Simulation summary

DFT-LDA run on CoAl in P6̄m2, hexagonal finished: average DOS within approximately ±0.2 eV of the Fermi level = 0.837 states/eV per atom, mean carrier speed at the Fermi energy = 3.755 10⁵ m/s, spin polarization P close to the Fermi level = 4.39 %, largest local spin magnetic moment μ_spin = 0.371 μB
r2SCAN meta-GGA run on HgCd₂STe₂ in P3m1, trigonal finished: lowest ω_opt(Γ) (< 0 if imaginary) = 20.81 cm-1
PW91 run on MnFeGe₄ in I422, tetragonal, (100) biaxial strain, ε = +2% finished: average DOS within approximately ±0.2 eV of the Fermi level = 0.577 states/eV per atom
optB88-vdW run on HfMo3N4 in P-3m1 finished: average DOS within approximately ±0.2 eV of the Fermi level = 0.373 states/eV per atom
HSEsol run on Sb2O3 in Fdd2 finished: computed bandgap energy = 3.75 eV [experiment: Sb2O3 (senarmontite, Fd-3m): band gap = 4.2 eV]
HSE06 hybrid DFT run on KLaSn2O6 in P4/mmm, +2.4% biaxial strain in the (001) plane, other dimensions held finished: computed bandgap energy = 2.54 eV
GGA-PBEsol run on Cd₈S₃Te₅ in P3m1, trigonal, -1% uniaxial deformation along [0001] finished: length of lattice vector a = 4.429 Å, c lattice constant = 28.64 Å, density ρ = 5.577 g/cm³, mean nearest-neighbour (NN) spacing = 2.647 Å, shortest Te nearest-neighbour distance = 2.763 Å, d_max from Te to its first coordination shell = 2.810 Å
GFN1-xTB (tight binding) run on InAlPAs in R3m, rhombohedral, (0001) biaxial strain, ε = -1% (remark: without LO-TO splitting) finished: highest phonon wavenumber at q = 0 (without LO–TO splitting) = 397 cm-1
DFT-LDA run on PrFe2GaSn in I4mm finished: cell volume per atom = 17.9 Å^3/atom
PBE+D3 run on In6P5As in P3m1 finished: cell volume per atom = 26.6 Å^3/atom
DFT-LDA run on WCS in C2/m, monoclinic (remark: doubtful: it includes the strain energy of another functional's geometry) finished: formation energy = 0.12 eV per atom
GGA-PBEsol run on BaPbHf₂O₆ in Pmm2, orthorhombic finished: hole effective mass (harmonic mean over directions) = 0.680 m0